According to GGA-PBEsol, a neutral N vacancy in WN [P63mc] (36-atom cell, W-rich) has a formation energy of 1.2 eV. According to PET-OMAD-S (machine-learned potential), a (100)-oriented surface of NbTa2C3 [C2/m] (film thickness 20.0 Å) has a surface energy of 1.6 J/m2.